O vacancy in the vicinity of the a-SiO2/a-La2O3 interface, 6.1 Å into the amorphous La2O3 from interface 1; HISS (remark: one site in one model; shallow levels aren't counted; a nearby site is lower; a lower state of another sort isn't counted; includes a wider rearrangement of the stack; a lower structure may be missing); thermodynamically stable charge state with E_F at the valence band maximum of amorphous La2O3: 2 e; most stable charge state when E_F lies at the CBM of a-La2O3: -1 e